Simulation summary

Formula; Symmetry; Case; Functional; Result
CaGa2SiN4; I-42m; (100) surface, 7.4 Å film; HSE; calculated smallest direct gap 1.134 eV
UIrSi3; I4mm; (100) surface, 8.2 Å film; MS-PBEl; work function 4.09 eV